DFT results

| Compound | Symmetry | Theory | Formation energy [eV/atom] | measured |
|---|---|---|---|---|
| Ag5Hf2F13 (silver hafnium fluoride) | P-1, triclinic | r2SCAN+rVV10 | -2.66 | - |
| RbBa3Si4 | Pmmn | r2SCAN+rVV10 | -0.41 | - |
| CaCo3Ti4O12 (calcium cobalt titanium oxide) | Im-3, cubic | r2SCAN+U | -2.71 | - |
| Ru3Ga2As5 (ruthenium gallium arsenide) | I-43m, cubic | r2SCAN+rVV10 | -0.33 | - |
| Ni-Cu-Be-Pb compound Ni2Cu7Be8Pb | P4/nmm, tetragonal | DFT (PBEsol) | -0.16 | - |
| BaYGaTaN3 | P21/m | DFT (r2SCAN) | -1.35 | - |
| K2Pd3S4 (potassium palladium sulfide) | Fmmm, orthorhombic | DFT (r2SCAN) | -0.84 | - |
| calcium ferrite-type MgAl2O4 | Pnma | r2SCAN+rVV10 | -3.24 | MgAl2O4 (spinel, Fd-3m): formation enthalpy = -2299.3 kJ/mol (298 K) |
| Li12SiH16 | I-43m, cubic | DFT (r2SCAN) | -0.30 | - |
| FeCo3Si4 (iron cobalt silicide) | R3, rhombohedral | DFT (r2SCAN) | -0.43 | - |
| Ca2Pt(OH)2S2 | C2/m, monoclinic | DFT (r2SCAN) | -1.69 | - |
| Pd-Au-Sn compound Pd5AuSn2 | P4/mmm, tetragonal | DFT (PBEsol) | -0.47 | - |
| 3R-CuInO2 | - | hybrid DFT (HSE06) | -1.22 | - |
| alpha-FePO4 | - | hybrid DFT (HSE06) | -2.15 | formation enthalpy = -1267 kJ/mol (α, 298 K) |
| Mg-Zr-Cu compound MgZrCu4 | F-43m, cubic | DFT-LDA | -0.17 | - |
| HgZnBeTe3 (mercury zinc beryllium telluride) | C222_1, orthorhombic | r2SCAN+rVV10 | -0.37 | - |
| Cu5Sn4Sb2 (copper tin antimonide) | P-3m1, trigonal | r2SCAN+rVV10 | 0.03 | - |
| La4O | P3m1 | DFT (r2SCAN) | -1.20 | - |
| Bi2Mg8O11 (bismuth magnesium oxide) | P2, monoclinic | r2SCAN+U | -2.61 | - |
| Zn3In2Ge3Te9 | P3m1 | r2SCAN+rVV10 | -0.25 | - |
| Co-Pt-Al compound Co3PtAl4 | R-3m, rhombohedral | DFT (r2SCAN) | -0.68 | - |
| NbMo2Ga2B4 | Immm | DFT (r2SCAN) | -0.48 | - |
| Ni12Ge3Te2 | I4mm, tetragonal | r2SCAN+rVV10 | -0.21 | - |
| NpNi4As2 | P42/mnm | DFT (r2SCAN) | -0.56 | - |